First-principles data

Calculations on the reaction MoF6 → MoF6* (between the inhibitors) at a full inhibitor layer of ethanol (bound by EtOH → C2H5O* + ½ H2; 6.7 per nm²) on W (110), bare (1.48 nm² supercell, gas pressure 10 Pa) with transition-state theory on r2SCAN+rVV10 (remark: not checked against measurements; from a constrained structure, not a true saddle; the adsorbed precursor is ionized, so this holds only at about one per cell; the top may be a constrained point on the way into the layer; with estimated vibrations) yield a log10 of the first-order pre-exponential factor for reaction of the adsorbed species in s⁻¹ at 400 °C of 12.3 and a log10 of the rate constant from the adsorbed state in s⁻¹ at 400 °C of 7.2.